Calculated properties

Task: estimate the r2SCAN + spin-orbit coupling result for NiCo2 [C2/m].
Answer: magnetocrystalline anisotropy constant 0.76 MJ/m³, E_MCA 0.050 meV per magnetic atom, magnetic anisotropy field H_K 1.2 T, magnetic hardness parameter 0.61 and upper limit of the energy product 504 kJ/m³

Task: estimate the r2SCAN + spin-orbit coupling result for Ga2Pd4FeSc [P4/mmm].
Answer: magnetocrystalline anisotropy constant -0.26 MJ/m³ and E_MCA -0.20 meV per magnetic atom

Q: What does r2SCAN + spin-orbit coupling give for C13H9MnNO5 [Imma]?
A: The magnetocrystalline anisotropy constant is 0.0099 MJ/m³ and the E_MCA is 0.020 meV per magnetic atom.

Q: What does r2SCAN + spin-orbit coupling give for CaFe2AsP [I4mm]?
A: The magnetocrystalline anisotropy constant is 0.098 MJ/m³ and the E_MCA is 0.027 meV per magnetic atom.

Task: estimate the r2SCAN + spin-orbit coupling result for CoSr2BaO5 [I4/mcm].
Answer: magnetocrystalline anisotropy constant 0.40 MJ/m³ and E_MCA 0.35 meV per magnetic atom

Q: What does r2SCAN + spin-orbit coupling give for RuCo4Hf5 [P4/mmm]?
A: The magnetocrystalline anisotropy constant is -0.078 MJ/m³ and the E_MCA is -0.020 meV per magnetic atom.

Task: estimate the r2SCAN + spin-orbit coupling result for Fe2Sr3O5Br2 [I4/mmm].
Answer: magnetocrystalline anisotropy constant -0.27 MJ/m³ and E_MCA -0.17 meV per magnetic atom

Task: estimate the r2SCAN + spin-orbit coupling result for Sn4RhFe [I422].
Answer: magnetocrystalline anisotropy constant 0.18 MJ/m³ and E_MCA 0.13 meV per magnetic atom

Task: estimate the r2SCAN + spin-orbit coupling result for MnH2I2 [C2/m].
Answer: magnetocrystalline anisotropy constant 0.0012 MJ/m³ and E_MCA 0.0010 meV per magnetic atom

Q: What does r2SCAN + spin-orbit coupling give for MnN [P-1]?
A: The magnetocrystalline anisotropy constant is 0.49 MJ/m³ and the E_MCA is 0.070 meV per magnetic atom.

Q: What does r2SCAN + spin-orbit coupling give for Pd9MnTa2 [P4/mmm]?
A: The magnetocrystalline anisotropy constant is 0.073 MJ/m³ and the E_MCA is 0.082 meV per magnetic atom.

Task: estimate the r2SCAN + spin-orbit coupling result for Al2PtIrMn2Ti2 [P-4m2].
Answer: magnetocrystalline anisotropy constant 1.74 MJ/m³ and E_MCA 1.2 meV per magnetic atom